At the TASK on r2SCAN geometries level, O-doped GaN (P63mc, 6.25% of N sites substituted, 2.7×10²¹ cm⁻³) (periodic array of neutral dopants, at the undoped r2SCAN lattice, no spin-orbit coupling) (remark: the same calculation in HSE06 missed its lab check) shows a theoretical host band gap change from the same number of free electrons alone (jellium countercharge, no dopant atoms) of -0.101 eV, an increase in the absorption threshold energy on adding the same number of electrons to the undoped host in jellium of 2.148 eV, an electron optical effective mass (undoped host, same electron concentration, jellium background) of 0.601 mₑ and an unscreened plasma energy E$_{p}$ of the undoped host with an equal conduction-electron density on a uniform positive background of 2.51 eV.

According to HSE06 ΔSCF on r2SCAN+rVV10 geometries, an O atom (bonded to C, and to Si of the surface) of intact adsorbed butanal on dehydrated a-SiO$_{2}$ (strained, exposed Si sites, 1.4 free OH nm⁻²) (coverage 0.69 per nm²) (remark: its lab check passed, but had no case like this; one small patch, and a learned potential made the glass; the surface is metastable, as it has a lower form; at best metastable, as a reacted form is lower; less sure, as electrons probably drifted into a level that the hole pulls down) has an O 1s BE (vs. E$_{vac}$ of the adsorbate-free surface, one-point calibration to experiment) of 540.64 eV and a ΔE$_{B}$(O 1s) relative to the substrate line of 2.48 eV.

According to PBE0-D3(BJ), gaseous Ni(guan)2 (guan: N,N'-diisopropyl-2-dimethylamidoguanidinato) (remark: a ground state's spin is unsure) has a coordination bond length Ni-N, central atom to ligand of 1.934 angstrom, an IAO net atomic charge on the central nickel atom of 0.91 e and a net atomic charge of the central nickel atom by Bader partitioning of 0.96 e.

According to rev-vdW-DF2, adsorbed SiHI$_{2}$ on Co/Si-terminated CoSi(100) has a minimum bond length from adsorbed-species iodine to surface cobalt of 2.63 angstrom, a minimum bond length from adsorbed-species iodine to surface silicon of 3.13 angstrom, a minimum bond length from adsorbed-species silicon to surface cobalt of 2.24 angstrom, a minimum Si-Si bond length between adsorbate and surface of 2.70 angstrom, a minimum bond length from adsorbed-species hydrogen to surface cobalt of 1.59 angstrom and a longest I-Si bond length in the adsorbate of 2.75 angstrom.

At the harmonic transition-state theory on RPBE//rev-vdW-DF2 level, the loss of one H atom from adsorbed SiH(CH$_{3}$)$_{3}$ to the Cu(111) surface, leaving Si(CH$_{3}$)$_{3}$* and H* shows a 300 °C reverse rate constant per site at unit coverages, log10(k/s⁻¹) of 9.9 and a log10 of the reactive sticking probability at 300 °C of -9.5.

At the r2SCAN+rVV10//rev-vdW-DF2 level, HCN adsorbed on Si-terminated IrSi(011) (axes b < a < c) (remark: the same calculation in rev-vdW-DF2 missed its lab check on binding energies) shows a Gibbs adsorption energy within the harmonic approximation at 200 °C and 10 Pa of -0.31 eV, a Gibbs adsorption energy within the harmonic approximation at 300 °C and 10 Pa of -0.05 eV and a Gibbs adsorption energy within the harmonic approximation at 400 °C and 10 Pa of 0.20 eV.

At the LAK on r2SCAN geometries level, a Zn atom (bonded to 4 O; 3.99 Å from the defect) at interstitial H (charge +1; as a hydroxyl; nearest metals Ga at 2.5 Å, Zn at 2.5 Å, In at 3.0 Å, Ga at 3.4 Å and In at 3.4 Å) in amorphous In-Ga-Zn oxide (In:Ga:Zn = 1:4:1) (remark: such values missed their lab check; a learned potential made the glass; the sign means little, as η is near 1) shows a C_Q(⁶⁷Zn) of 33.6 MHz.

According to scalar-relativistic MP2, an isolated pair of neutral F and Ne atoms (lowest electronic state found, relative to the separate atoms) (remark: not checked against measurements) has an interaction energy ΔE$_{int}$ at 0.3 Å of 962.0 eV, an interaction energy ΔE$_{int}$ at 0.35 Å of 664.6 eV, an interaction energy ΔE$_{int}$ at 0.4 Å of 468.1 eV, an interaction energy ΔE$_{int}$ at 0.45 Å of 333.4 eV, an interaction energy ΔE$_{int}$ at 0.5 Å of 240.2 eV and an interaction energy ΔE$_{int}$ at 0.6 Å of 129.8 eV.

At the r2SCAN+rVV10 level, Pca2₁ HfO$_{2}$ with 3.12% Ba on cation sites, compensated by vacancies on 1.56% of O sites ((001) film at 0% biaxial strain, one quasi-random Hf31BaO63 cell) shows a mean Bader net atomic charge on barium of 1.53 e, a mean Bader net atomic charge on hafnium of 2.73 e and a mean Bader net atomic charge on oxygen of -1.37 e.

According to PBEsol ΔSCF on r2SCAN+rVV10 geometries, an N atom (in C6H17HfN2O; bonded to 2 C and Hf; one of 2 alike) of the adsorbed product of the step O-Hf(NEtMe)3* + H2O → O-Hf(NEtMe)2(OH)* + HNEtMe (earlier: Hf(NEtMe)4 binds at O-H and loses NEtMe as HNEtMe) on hydroxylated α-Al$_{2}$O$_{3}$(0001) termination with 15.3 μ-OH/nm² (coverage 0.73 per nm²) (remark: its lab check passed, but had no case like this; the product may have lower forms) has a N 1s BE (vs. E$_{vac}$ of the adsorbate-free surface, one-point calibration to experiment) of 401.60 eV.

At the TASK level, a regular Sn-Al bond with added H near the interface of amorphous Al2O3 on SnO(001) (0.7 Å into the SnO from interface 1) (remark: one site in one model; shallow levels aren't counted; the passivant doesn't stay bonded at the defect; the defect moves or rebonds away from this site) shows a stable charge state at the VBM of SnO of 1 e and a stable charge state at the CBM of SnO of -1 e.

According to HSE06-D3(BJ)//r2SCAN+rVV10, a full inhibitor layer of (diethylamino)trimethylsilane (bound by SiMe3(NEt2) + H* → SiC3H9* + C4H11N) on amorphous HfO2 with 6.7 OH per nm² (1.19 nm² cell, 2.5 molecules per nm²) (remark: r2SCAN+rVV10 missed its lab check on layers' densities and losses; one patch of a glass that a learned potential made) has a mean per-molecule reaction energy (ΔE) of -1.09 eV and a ΔE for re-adding the most weakly bound molecule to the layer of -0.92 eV.

At the transition-state theory on PBEsol level, a single Rh adatom at a B step (with a triangular microfacet), with Ni in every second site of its edge, of Rh(111) (remark: the same calculation in r2SCAN+rVV10 missed its lab check on barriers; functionals disagree on its spin; the added element's arrangement is assumed) shows a single-path rate of adatom descent at the step via the hopping mechanism at 25 °C of 27 s⁻¹, a single-path rate of adatom descent at the step via the hopping mechanism at 100 °C of 4000 s⁻¹, a single-path rate of adatom descent at the step via the hopping mechanism at 250 °C of 1.2e+06 s⁻¹ and a single-path rate of adatom descent at the step via the hopping mechanism at 400 °C of 2.9e+07 s⁻¹.

According to HSE06 (partly with r2SCAN force constants) + T-matrix, C-site Rh in 4H-SiC (4H polytype, quasi-cubic (k) C site, charge +1) (remark: not checked against measurements; the defect's scattering is probably a little low; a weak resonance can come from the cell's size; from a small supercell, whose images affect the defect strongly) has a resonance frequency for phonon scattering of 3.1 THz.

At the B3LYP-D4/C-PCM with no outer waters level, Ni(C$_{2}$H$_{3}$N$_{3}$)(H$_{2}$O)$_{5}$²⁺ (aq) (octahedral, triplet, ligand bound by 1 ring N, protonated at ring N; ligand, in any protonation state: 1,2,3-triazole) (remark: a structure keeps a stray imaginary mode) shows a harmonic wavenumber of the highest-frequency mode of 3822 1/cm.

At the r2SCAN-D4//ωB97X-D3(BJ) level, the gas-phase ion-pair formation e⁻ + ZrCl3(NMe2) → ZrCl3⁻ + NMe2⁺ + e⁻ (remark: not checked against measurements; a ground state's spin is unsure; the ion is taken intact, though it has a lower isomer) shows a thermodynamic threshold energy at 0 K of 11.02 eV.